GeSi5 (space group Cm), neutral Si vacancy (site 4 of 10), 36-atom cell, Ge-rich
functional: MACE-MPA-0 (machine-learned potential)
defect formation energy: 2.20 eV

tetragonal TaSiAs (space group P4/nmm), neutral antisite As on the Si sublattice (As(Si)), 24-atom cell, chemical potentials of the pure elements
functional: DFT (PBEsol)
defect formation energy: 0.93 eV

KLaFeTaO6 (space group P4mm), neutral O vacancy (site 2 of 4), 30-atom cell, from the pure elements
functional: DFT (PBEsol)
remark: not the ground state
defect formation energy: 4.44 eV

monoclinic Sc2AlN3 (space group P2/m), neutral antisite Al on the Sc sublattice (Al(Sc)) (site 2 of 3), 24-atom cell, chemical potentials of the pure elements
functional: PET-OMat-S (machine-learned potential)
defect formation energy: 1.51 eV